Relaxed structures from a DFT study of V on Ta's site at the 1/2⟨111⟩ edge dislocation in Ta (Im-3m)

They can include metastable forms and reference structures, such as a clean host or a free molecule. Learned potentials proposed many of the starting structures, and made any amorphous part.

The defect in the dipole's cell (Ta413V), relaxed in PBEsol with the first 232 atoms held:
414
Lattice="32.7401 0 0 0.522 27.8847 -2.6796 0 0 8.0389" pbc="T T T"
Ta 25.494 17.116 -1.394
Ta 26.711 21.93 -1.378
Ta 26.803 26.438 -1.357
Ta 23.833 26.528 -1.364
Ta 3.021 26.77 -1.357
Ta 28.187 17.083 -1.33
Ta 30.885 17.22 -1.304
Ta 0.838 17.426 -1.303
Ta 29.965 21.97 -1.281
Ta 33.022 22.151 -1.322
Ta 29.767 26.477 -1.339
Ta 32.755 26.607 -1.344
Ta 24.707 19.549 -0.19
Ta 6.184 5.792 -0.051
Ta 9.29 5.956 -0.074
Ta 5.526 10.532 -0.064
Ta 27.271 0.84 -0.009
Ta 24.329 0.877 -0.025
Ta 30.217 0.892 0.003
Ta 0.45 1.016 0.001
Ta 21.366 0.99 -0.026
Ta 3.452 1.175 -0.011
Ta 24.4 5.441 -0.013
Ta 27.278 5.415 -0.011
Ta 30.16 5.448 -0.01
Ta 0.31 5.53 -0.017
Ta 21.514 5.519 -0.007
Ta 3.221 5.647 -0.031
Ta 18.609 5.633 0.006
Ta 15.654 5.775 0.022
Ta 24.496 10.09 -0.008
Ta 27.282 10.057 -0.012
Ta 30.071 10.093 -0.016
Ta 21.73 10.191 0.004
Ta 32.836 10.195 -0.029
Ta 2.827 10.346 -0.049
Ta 18.999 10.337 0.022
Ta 27.287 14.749 -0.013
Ta 24.538 14.805 -0.042
Ta 30.036 14.803 0.017
Ta 32.749 14.962 0.012
Ta 27.296 19.495 -0.019
Ta 25.784 24.198 -0.024
Ta 28.8 24.193 -0.001
Ta 31.823 24.31 0.005
Ta 2.1 24.481 -0.013
Ta 12.561 5.95 0.053
Ta 32.509 19.768 0.077
Ta 29.882 19.544 0.167
Ta 7.46 8.271 1.176
Ta 10.058 8.4 1.231
Ta 26.304 3.124 1.326
Ta 29.222 3.143 1.336
Ta 23.382 3.18 1.318
Ta 32.152 3.226 1.341
Ta 20.44 3.291 1.316
Ta 2.375 3.358 1.334
Ta 17.459 3.445 1.331
Ta 5.379 3.523 1.317
Ta 14.437 3.62 1.349
Ta 8.407 3.675 1.308
Ta 11.422 3.705 1.332
Ta 26.337 7.727 1.329
Ta 29.168 7.74 1.324
Ta 23.509 7.775 1.338
Ta 31.992 7.807 1.313
Ta 2.052 7.918 1.29
Ta 4.8 8.064 1.252
Ta 26.363 12.407 1.323
Ta 29.122 12.422 1.332
Ta 23.611 12.481 1.321
Ta 31.87 12.525 1.331
Ta 1.853 12.686 1.319
Ta 26.391 17.084 1.301
Ta 24.613 21.978 1.26
Ta 27.791 26.436 1.332
Ta 24.826 26.488 1.315
Ta 30.761 26.514 1.341
Ta 1.018 26.662 1.331
Ta 20.7 7.869 1.353
Ta 17.931 8 1.388
Ta 15.235 8.176 1.435
Ta 29.084 17.113 1.366
Ta 31.781 17.29 1.379
Ta 1.737 17.488 1.371
Ta 27.856 21.93 1.352
Ta 31.011 22.037 1.38
Ta 1.268 22.199 1.351
Ta 12.629 8.385 1.503
Ta 25.575 19.501 2.494
Ta 4.202 5.692 2.644
Ta 7.202 5.856 2.614
Ta 10.363 5.958 2.646
Ta 1.011 10.242 2.645
Ta 3.728 10.404 2.624
Ta 6.424 10.602 2.617
Ta 25.45 14.774 2.645
Ta 23.775 24.265 2.647
Ta 28.251 0.848 2.677
Ta 22.357 0.944 2.652
Ta 25.311 0.855 2.658
Ta 31.204 0.927 2.684
Ta 1.449 1.067 2.677
Ta 4.454 1.229 2.664
Ta 25.359 5.426 2.667
Ta 28.238 5.42 2.67
Ta 22.477 5.488 2.669
Ta 31.122 5.47 2.668
Ta 1.277 5.566 2.659
Ta 19.581 5.592 2.681
Ta 16.645 5.724 2.694
Ta 13.601 5.907 2.734
Ta 25.423 10.071 2.669
Ta 28.213 10.061 2.667
Ta 30.996 10.12 2.661
Ta 22.649 10.151 2.679
Ta 19.905 10.285 2.695
Ta 28.207 14.755 2.678
Ta 30.944 14.846 2.698
Ta 0.909 15.026 2.688
Ta 0.666 19.828 2.743
Ta 26.79 24.183 2.664
Ta 29.805 24.215 2.688
Ta 32.833 24.369 2.678
Ta 28.145 19.488 2.77
Ta 30.743 19.623 2.818
Ta 8.321 8.349 3.827
Ta 5.696 8.124 3.917
Ta 25.653 21.937 3.944
Ta 27.276 3.122 4.009
Ta 21.424 3.248 3.995
Ta 24.357 3.154 4
Ta 30.196 3.165 4.017
Ta 0.395 3.265 4.02
Ta 3.371 3.411 4.008
Ta 18.457 3.39 4.005
Ta 6.389 3.582 3.99
Ta 15.448 3.561 4.022
Ta 9.412 3.696 3.997
Ta 12.428 3.689 4.02
Ta 27.281 7.724 4.008
Ta 0.189 7.84 3.988
Ta 21.633 7.833 4.026
Ta 24.45 7.754 4.015
Ta 30.111 7.757 4.001
Ta 2.975 7.963 3.957
Ta 10.906 8.393 4.021
Ta 24.526 12.447 4
Ta 27.283 12.402 4.006
Ta 30.04 12.447 4.013
Ta 21.789 12.573 4.006
Ta 32.78 12.575 4.008
Ta 2.755 12.745 3.994
Ta 27.288 17.072 4.005
Ta 24.593 17.164 3.961
Ta 32.027 22.1 4.046
Ta 28.777 26.449 4.018
Ta 25.816 26.456 3.996
Ta 22.84 26.574 3.997
Ta 31.755 26.557 4.019
Ta 2.019 26.716 4.007
Ta 18.849 7.953 4.055
Ta 16.126 8.109 4.093
Ta 29.986 17.161 4.052
Ta 32.679 17.36 4.059
Ta 28.924 21.933 4.071
Ta 13.497 8.335 4.184
Ta 26.445 19.487 5.234
Ta 26.291 0.843 5.343
Ta 23.344 0.906 5.332
Ta 20.37 1.039 5.337
Ta 26.318 5.417 5.347
Ta 29.198 5.43 5.35
Ta 23.439 5.462 5.347
Ta 32.085 5.498 5.346
Ta 2.246 5.605 5.333
Ta 5.189 5.74 5.317
Ta 8.249 5.922 5.276
Ta 26.352 10.06 5.348
Ta 29.143 10.073 5.346
Ta 31.918 10.155 5.336
Ta 1.921 10.292 5.318
Ta 4.627 10.466 5.299
Ta 23.631 14.848 5.316
Ta 26.367 14.756 5.335
Ta 24.78 24.224 5.327
Ta 29.233 0.866 5.36
Ta 32.195 0.968 5.363
Ta 2.45 1.121 5.352
Ta 20.549 5.554 5.356
Ta 17.63 5.677 5.368
Ta 14.644 5.837 5.394
Ta 11.507 5.959 5.377
Ta 23.571 10.117 5.355
Ta 20.815 10.236 5.369
Ta 29.124 14.773 5.369
Ta 31.848 14.901 5.376
Ta 1.809 15.088 5.364
Ta 27.793 24.181 5.35
Ta 30.811 24.254 5.37
Ta 1.099 24.425 5.352
Ta 29.014 19.499 5.517
Ta 31.619 19.701 5.46
Ta 9.189 8.391 6.52
Ta 3.892 8.011 6.624
Ta 6.586 8.191 6.572
Ta 25.331 3.135 6.682
Ta 28.249 3.129 6.692
Ta 22.405 3.211 6.675
Ta 31.172 3.193 6.699
Ta 1.382 3.31 6.697
Ta 19.451 3.338 6.679
Ta 4.373 3.466 6.682
Ta 16.456 3.501 6.696
Ta 7.401 3.637 6.664
Ta 10.419 3.708 6.684
Ta 13.432 3.663 6.708
Ta 25.393 7.737 6.691
Ta 28.225 7.728 6.686
Ta 22.569 7.802 6.701
Ta 31.052 7.78 6.677
Ta 1.123 7.877 6.66
Ta 19.771 7.909 6.722
Ta 25.444 12.422 6.681
Ta 28.203 12.407 6.689
Ta 22.698 12.524 6.682
Ta 30.956 12.482 6.692
Ta 0.948 12.629 6.683
Ta 3.656 12.804 6.67
Ta 17.023 8.051 6.76
Ta 14.357 8.252 6.83
Ta 11.758 8.401 6.805
Ta 22.799 17.295 -1.402
Ta 20.104 17.492 -1.394
Ta 17.385 17.653 -1.377
Ta 14.633 17.775 -1.358
Ta 11.872 17.873 -1.372
Ta 23.567 22.047 -1.4
Ta 20.577 22.207 -1.374
Ta 17.654 22.329 -1.362
Ta 11.909 22.425 -1.375
Ta 14.766 22.42 -1.351
Ta 9.022 22.451 -1.355
Ta 20.837 26.682 -1.353
Ta 6.018 26.92 -1.368
Ta 8.98 27.019 -1.365
Ta 3.548 17.6 -1.322
Ta 6.295 17.739 -1.339
Ta 9.075 17.821 -1.35
Ta 3.227 22.285 -1.337
Ta 6.131 22.388 -1.349
Ta 17.84 26.844 -1.34
Ta 11.919 27.038 -1.346
Ta 14.865 26.974 -1.335
Ta 8.22 10.732 -0.057
Ta 22.077 19.775 -0.099
Ta 19.352 19.933 -0.063
Ta 13.739 20.135 -0.062
Ta 18.371 1.147 -0.014
Ta 6.457 1.333 -0.024
Ta 15.37 1.31 -0.001
Ta 9.434 1.438 -0.023
Ta 12.394 1.428 0
Ta 16.301 10.521 0.037
Ta 13.612 10.724 0.035
Ta 10.917 10.819 -0.008
Ta 21.824 14.965 -0.038
Ta 2.712 15.147 0.001
Ta 19.124 15.147 -0.025
Ta 5.428 15.319 -0.012
Ta 16.413 15.316 -0.01
Ta 8.171 15.445 -0.017
Ta 13.677 15.449 -0.004
Ta 10.928 15.5 -0.013
Ta 2.493 19.927 0.038
Ta 5.283 20.05 0.009
Ta 8.106 20.131 -0.005
Ta 16.565 20.052 -0.036
Ta 10.935 20.165 -0.002
Ta 22.762 24.322 -0.026
Ta 19.752 24.494 -0.008
Ta 5.079 24.623 -0.025
Ta 16.782 24.635 0.003
Ta 8.019 24.72 -0.024
Ta 13.849 24.726 -0.003
Ta 10.94 24.751 -0.018
Ta 20.882 12.627 1.331
Ta 18.177 12.799 1.345
Ta 4.557 12.867 1.307
Ta 7.264 13.047 1.298
Ta 10.002 13.137 1.317
Ta 23.694 17.224 1.28
Ta 21.002 17.43 1.281
Ta 18.294 17.603 1.299
Ta 15.551 17.741 1.317
Ta 7.218 17.772 1.337
Ta 10.002 17.833 1.329
Ta 12.785 17.829 1.327
Ta 21.561 22.16 1.301
Ta 4.197 22.323 1.337
Ta 18.621 22.292 1.314
Ta 7.095 22.417 1.329
Ta 15.724 22.393 1.327
Ta 9.978 22.464 1.326
Ta 12.85 22.452 1.329
Ta 21.839 26.625 1.322
Ta 4.024 26.823 1.319
Ta 18.837 26.789 1.335
Ta 15.851 26.937 1.347
Ta 7.009 26.961 1.311
Ta 9.961 27.036 1.317
Ta 12.899 27.027 1.339
Ta 15.477 12.985 1.358
Ta 12.756 13.12 1.351
Ta 4.459 17.651 1.351
Ta 9.122 10.778 2.63
Ta 22.725 14.903 2.638
Ta 20.023 15.09 2.65
Ta 22.968 19.708 2.559
Ta 20.27 19.885 2.606
Ta 17.498 20.016 2.644
Ta 14.692 20.113 2.649
Ta 19.371 1.093 2.662
Ta 16.37 1.256 2.674
Ta 7.451 1.375 2.654
Ta 13.384 1.396 2.68
Ta 10.421 1.45 2.664
Ta 17.198 10.457 2.713
Ta 14.509 10.662 2.716
Ta 11.815 10.806 2.695
Ta 3.614 15.206 2.677
Ta 17.317 15.261 2.666
Ta 6.338 15.368 2.665
Ta 14.59 15.419 2.677
Ta 9.087 15.47 2.664
Ta 11.846 15.491 2.673
Ta 3.417 19.972 2.706
Ta 6.221 20.083 2.686
Ta 9.05 20.149 2.678
Ta 11.889 20.162 2.71
Ta 20.75 24.438 2.665
Ta 3.098 24.532 2.662
Ta 17.766 24.591 2.682
Ta 6.06 24.663 2.654
Ta 8.991 24.743 2.659
Ta 14.821 24.692 2.683
Ta 11.909 24.756 2.669
Ta 19.077 12.741 4.021
Ta 5.457 12.931 3.983
Ta 16.377 12.924 4.033
Ta 8.171 13.088 3.979
Ta 10.921 13.145 4.009
Ta 13.667 13.089 4.037
Ta 21.901 17.365 3.958
Ta 2.64 17.546 4.045
Ta 19.2 17.552 3.972
Ta 5.374 17.697 4.026
Ta 16.465 17.7 3.992
Ta 8.142 17.8 4.015
Ta 10.929 17.838 4.008
Ta 13.696 17.843 4.024
Ta 22.555 22.109 3.973
Ta 2.251 22.243 4.027
Ta 19.594 22.25 3.99
Ta 5.163 22.359 4.013
Ta 8.056 22.438 4.009
Ta 13.79 22.402 4.032
Ta 16.683 22.36 4.005
Ta 10.935 22.467 4.008
Ta 19.837 26.735 4.01
Ta 5.022 26.874 3.995
Ta 16.843 26.892 4.023
Ta 7.995 26.997 3.992
Ta 10.94 27.042 4.005
Ta 13.881 27.003 4.021
Ta 23.844 19.631 5.202
Ta 17.372 1.201 5.35
Ta 5.457 1.283 5.339
Ta 8.445 1.412 5.334
Ta 7.321 10.673 5.3
Ta 10.02 10.809 5.327
Ta 20.924 15.028 5.326
Ta 18.221 15.206 5.339
Ta 7.254 15.412 5.343
Ta 10.008 15.489 5.347
Ta 21.177 19.834 5.273
Ta 18.418 19.977 5.311
Ta 15.583 20.085 5.33
V 12.815 20.156 5.344
Ta 21.754 24.383 5.339
Ta 4.091 24.58 5.338
Ta 7.042 24.694 5.336
Ta 9.967 24.752 5.343
Ta 11.408 1.447 5.353
Ta 14.377 1.355 5.36
Ta 18.097 10.395 5.388
Ta 15.403 10.591 5.397
Ta 12.712 10.774 5.389
Ta 4.52 15.264 5.352
Ta 15.503 15.368 5.352
Ta 12.762 15.48 5.354
Ta 1.576 19.88 5.411
Ta 4.35 20.013 5.376
Ta 7.172 20.11 5.36
Ta 10.038 20.16 5.353
Ta 18.755 24.545 5.356
Ta 12.879 24.741 5.353
Ta 15.799 24.668 5.36
Ta 19.979 12.683 6.695
Ta 17.278 12.859 6.708
Ta 6.359 12.993 6.659
Ta 14.574 13.043 6.719
Ta 9.085 13.12 6.666
Ta 11.84 13.14 6.7

The defect in the perfect supercell (Ta215V), relaxed in PBEsol with the first 40 atoms held:
216
Lattice="22.7373 0 0 11.3687 20.8855 4.0194 0 0 8.0389" pbc="T T T"
Ta 14.211 0 0
Ta 15.158 0 2.68
Ta 15.158 9.283 2.68
Ta 9.474 13.924 2.68
Ta 12.316 13.924 2.68
Ta 15.158 13.924 2.68
Ta 18 13.924 2.68
Ta 14.211 2.321 4.019
Ta 14.211 6.962 4.019
Ta 14.211 11.603 4.019
Ta 22.737 16.244 4.019
Ta 25.58 16.244 4.019
Ta 28.422 16.244 4.019
Ta 13.263 0 5.359
Ta 13.263 9.283 5.359
Ta 10.421 13.924 5.359
Ta 13.263 13.924 5.359
Ta 16.106 13.924 5.359
Ta 18.948 13.924 5.359
Ta 24.632 18.565 5.359
Ta 27.474 18.565 5.359
Ta 12.316 11.603 6.699
Ta 15.158 11.603 6.699
Ta 20.843 16.244 6.699
Ta 23.685 16.244 6.699
Ta 26.527 16.244 6.699
Ta 29.369 16.244 6.699
Ta 14.211 9.283 8.039
Ta 11.369 13.924 8.039
Ta 14.211 13.924 8.039
Ta 17.053 13.924 8.039
Ta 25.58 18.565 8.039
Ta 13.263 11.603 9.379
Ta 16.106 11.603 9.379
Ta 21.79 16.244 9.379
Ta 24.632 16.244 9.379
Ta 27.474 16.244 9.379
Ta 30.316 16.244 9.379
Ta 23.685 18.565 10.719
Ta 26.527 18.565 10.719
Ta 8.522 0.003 0
Ta 17.055 0.001 0
Ta 19.899 0.003 0
Ta 4.733 2.327 1.34
Ta 7.574 2.324 1.337
Ta 10.418 2.322 1.339
Ta 13.263 2.321 1.339
Ta 16.108 2.321 1.34
Ta 18.954 2.324 1.34
Ta 21.8 2.327 1.339
Ta 1.912 2.365 1.318
Ta 4.734 6.955 1.339
Ta 16.108 6.961 1.341
Ta 18.953 6.959 1.34
Ta 21.8 6.956 1.338
Ta 3.772 4.642 2.638
Ta 0.952 0.014 2.676
Ta 3.787 0.009 2.68
Ta 6.629 0.003 2.68
Ta 9.472 0.001 2.68
Ta 12.315 0.001 2.679
Ta 18.003 0.002 2.679
Ta 20.846 0.003 2.679
Ta 6.622 4.641 2.674
Ta 9.469 4.641 2.676
Ta 12.314 4.641 2.679
Ta 15.159 4.641 2.679
Ta 18.005 4.641 2.681
Ta 20.852 4.641 2.679
Ta 23.692 4.641 2.687
Ta 6.629 9.28 2.68
Ta 9.472 9.281 2.68
Ta 12.315 9.282 2.68
Ta 18.003 9.281 2.679
Ta 20.847 9.279 2.678
Ta 23.69 9.268 2.676
Ta 26.525 9.274 2.68
Ta 20.843 13.923 2.679
Ta 23.686 13.921 2.68
Ta 26.527 13.92 2.68
Ta 29.368 13.922 2.68
Ta 2.842 2.332 4.019
Ta 5.677 2.326 4.02
Ta 8.52 2.323 4.018
Ta 11.366 2.322 4.019
Ta 17.056 2.322 4.02
Ta 19.901 2.323 4.02
Ta 22.744 2.326 4.019
Ta 5.678 6.956 4.019
Ta 8.52 6.959 4.018
Ta 11.365 6.961 4.018
Ta 17.056 6.961 4.02
Ta 19.901 6.959 4.02
Ta 22.744 6.956 4.018
Ta 25.579 6.95 4.019
Ta 8.524 11.601 4.02
Ta 11.367 11.602 4.02
Ta 17.054 11.602 4.019
Ta 19.897 11.601 4.019
Ta 22.739 11.599 4.018
Ta 25.579 11.597 4.02
Ta 28.42 11.599 4.021
Ta 11.369 16.247 4.019
Ta 14.211 16.248 4.019
Ta 17.052 16.247 4.02
Ta 19.895 16.245 4.019
Ta 31.264 16.245 4.02
Ta 1.897 0.009 5.359
Ta 4.731 0.015 5.363
Ta 7.575 0.003 5.361
Ta 10.419 0.002 5.359
Ta 16.106 0.001 5.359
Ta 18.95 0.001 5.359
Ta 21.793 0.003 5.358
Ta 4.73 4.642 5.352
Ta 7.57 4.641 5.36
Ta 10.417 4.641 5.358
Ta 13.262 4.641 5.359
Ta 16.107 4.641 5.36
Ta 18.952 4.641 5.363
Ta 21.799 4.642 5.365
Ta 24.649 4.64 5.401
Ta 7.575 9.279 5.36
Ta 10.418 9.28 5.359
Ta 16.106 9.282 5.359
Ta 18.949 9.281 5.359
Ta 21.792 9.279 5.358
Ta 24.635 9.273 5.359
Ta 27.469 9.268 5.363
Ta 7.579 13.923 5.359
Ta 21.791 13.922 5.359
Ta 24.633 13.92 5.359
Ta 27.474 13.921 5.359
Ta 10.423 18.568 5.359
Ta 13.264 18.573 5.359
Ta 16.105 18.571 5.36
Ta 18.947 18.566 5.36
Ta 21.789 18.566 5.359
Ta 30.318 18.567 5.359
Ta 6.621 2.327 6.7
Ta 9.468 2.324 6.699
Ta 12.314 2.321 6.698
Ta 15.159 2.321 6.699
Ta 18.003 2.322 6.7
Ta 20.848 2.325 6.702
Ta 23.688 2.328 6.699
Ta 3.772 2.366 6.72
Ta 3.772 6.917 6.72
Ta 6.621 6.955 6.7
Ta 9.468 6.958 6.699
Ta 12.314 6.961 6.698
Ta 15.159 6.961 6.7
Ta 18.004 6.961 6.7
Ta 20.848 6.958 6.702
Ta 23.689 6.955 6.699
Ta 6.63 11.6 6.699
Ta 9.472 11.601 6.699
Ta 18.001 11.602 6.699
Ta 20.844 11.602 6.698
Ta 23.686 11.597 6.699
Ta 26.526 11.595 6.699
Ta 9.474 16.245 6.699
Ta 12.316 16.247 6.699
Ta 15.158 16.248 6.699
Ta 18 16.246 6.7
Ta 0.004 0.007 8.039
Ta 2.842 0.014 8.039
Ta 5.679 0.007 8.038
Ta 11.367 0.001 8.038
V 2.842 4.641 8.039
Ta 5.632 4.641 8.035
Ta 8.512 4.641 8.037
Ta 11.364 4.641 8.037
Ta 14.211 4.641 8.039
Ta 17.057 4.642 8.04
Ta 19.91 4.641 8.04
Ta 22.788 4.641 8.042
Ta 5.68 9.275 8.038
Ta 8.523 9.279 8.039
Ta 11.367 9.281 8.039
Ta 17.055 9.281 8.039
Ta 19.899 9.28 8.038
Ta 22.743 9.275 8.04
Ta 25.58 9.268 8.038
Ta 8.526 13.923 8.039
Ta 19.896 13.923 8.039
Ta 22.738 13.921 8.039
Ta 25.58 13.92 8.039
Ta 28.421 13.921 8.039
Ta 11.37 18.569 8.037
Ta 14.211 18.571 8.039
Ta 17.051 18.569 8.041
Ta 19.893 18.567 8.039
Ta 22.736 18.566 8.039
Ta 28.423 18.566 8.039
Ta 31.266 18.567 8.038
Ta 24.65 6.916 9.357
Ta 7.574 6.958 9.376
Ta 10.418 6.96 9.377
Ta 13.263 6.961 9.378
Ta 7.578 11.602 9.379
Ta 10.42 11.602 9.379
Ta 18.95 11.602 9.379
Ta 21.792 11.6 9.378
Ta 24.633 11.595 9.379
Ta 27.473 11.597 9.379
Ta 10.422 16.246 9.379
Ta 13.264 16.248 9.379
Ta 16.105 16.247 9.379
Ta 18.947 16.245 9.379
Ta 12.317 18.571 10.718
Ta 15.157 18.573 10.718
Ta 17.998 18.568 10.719
Ta 20.841 18.567 10.718
Ta 29.37 18.566 10.719
Ta 32.212 18.566 10.719
